First-principles data

the (110) NbNO surface (I4₁md) (film thickness 9.7 Å) was studied in PBEsol (remark: doubtful: it includes the strain energy of another functional's geometry), where its surface energy γ equals 1.5 J m-2.

Within PBEsol, GaAl3PSb3 (Cm) is found to have a minimum optical phonon frequency ω_min at the Γ point (imaginary modes negative) of 46.21 cm⁻¹.

Within HSE06@PBE, a (110) film of magnesia (MgO) (approx. thickness 10 Å, Zn instead of the outermost Mg) is found to have a calculated minimum direct energy gap of 2.921 eV.

Within r2SCAN, the point defect v_Zr⁰ in AlZr₂N MAX phase (supercell size: 32 atoms) is found to have a density of states within about 0.4 eV of the Fermi energy of 0.358 states/eV per atom.

Within PBE, CSi₃ (P2/m) is found to have a V/N of 15 Å³ per atom.

Within MACE-MPA-0 (machine-learned potential), NbTiBa₂O₆ (Fm-3m) is found to have a V/N of 14 Å³ per atom.

Within TPSS, the (001) surface of moganite (silicon dioxide) (C2/c) (film thickness 10.3 Å) is found to have a conduction band minimum below the vacuum level of 4.5 eV. When SiO2 (amorphous) is measured, the electron affinity is 0.9 eV (298 K).

ZnCa₂GeSi₂ (Pmm2) was studied in PBE, where its a-axis lattice constant equals 4.242 Å, its lattice parameter b equals 4.332 Å and its c lattice constant equals 7.052 Å.